According to PBEsol, β-brass (CuZn) [Pm-3m] (+1.5% biaxial strain in the (111) plane, other dimensions held) (remark: without LO-TO splitting) has a highest phonon wavenumber at q = 0 (without LO–TO splitting) of 208 cm⁻¹.
At the PET-MAD-S 1.6 (machine-learned potential) level, C2Ge3Zn [P3m1] (remark: without LO-TO splitting) shows a highest phonon wavenumber at q = 0 (without LO–TO splitting) of 644 cm⁻¹.
At the PET-OMat-S (machine-learned potential) level, InMo4Ti [F-43m] (remark: without LO-TO splitting) shows a highest phonon wavenumber at q = 0 (without LO–TO splitting) of 298 cm⁻¹.
At the MACE-MPA-0 (machine-learned potential) level, Nb2MoRu4Ag [P4/mmm] (remark: doubtful: it relaxed to a cell whose proportions differ from the given one's by over 8%; without LO-TO splitting) shows a highest phonon wavenumber at q = 0 (without LO–TO splitting) of 202 cm⁻¹.
According to r²SCAN, Al2CuInO4 [P-6m2] (-1.5% uniaxial strain along [11-20]) (remark: without LO-TO splitting) has a highest phonon wavenumber at q = 0 (without LO–TO splitting) of 818 cm⁻¹.
At the LDA level, As2Co2Y [I4/mmm] (remark: without LO-TO splitting) shows a highest phonon wavenumber at q = 0 (without LO–TO splitting) of 307 cm⁻¹.
At the LDA level, Co4InSc5 [P4/mmm] (remark: doubtful; without LO-TO splitting) shows a highest phonon wavenumber at q = 0 (without LO–TO splitting) of 318 cm⁻¹.
At the PET-OMat-S (machine-learned potential) level, Na3ReH6 [Fm-3m] (remark: without LO-TO splitting) shows a highest phonon wavenumber at q = 0 (without LO–TO splitting) of 2019 cm⁻¹.